Task: estimate the PBEsol ΔSCF on r2SCAN+rVV10 geometries result for a surface Rh atom (bonded to 9 Rh, and to Cl of the adsorbate; 0.2 Å above the adsorbate-free surface's top heavy atom; one of 3 alike) beside intact adsorbed InCl3 on bare Rh(111) (coverage 1.01 per nm²) (remark: its lab check passed, but had no case like this; at best metastable, as a reacted form is lower).
Answer: core-level Rh 3d5/2 binding energy (from the Fermi level, calibrated to one measured line) 306.98 eV and core-level Rh 3d5/2 binding-energy shift (relative to the substrate's own line) -0.24 eV